Si-I, substitutional N impurity neighboring a substitutional Zn impurity, charge 0, spin 1/2, about Cs symmetry, nucleus: Si with 3 Si at 2.32 to 2.36 Å and 1 Zn at 2.48 Å, with the most spin, mean of 2 alike by hybrid DFT (HSE06) => ∫(ρ↑ − ρ↓) dV over the atom's Voronoi cell 0.183 electrons, l = 0 projected spin population in the atom's PAW sphere 0.011 electrons, l = 1 component of the spin population in the atom's PAW sphere 0.074 electrons, integrated d spin density inside the atomic PAW sphere 0.002 electrons
monoclinic HfO2, interstitial H neighboring interstitial N, charge -1, spin 1/2, about C1 symmetry, nucleus: Hf with 7 O at 2.12 to 2.30 Å, 1 N at 2.21 Å and 1 H at 2.45 Å, 2.21 Å from the atom with the most spin by DD-PBE0 on HSE06 geometries (remark: this charge is never the stable one) => ∫(ρ↑ − ρ↓) dV over the atom's Voronoi cell -0.010 electrons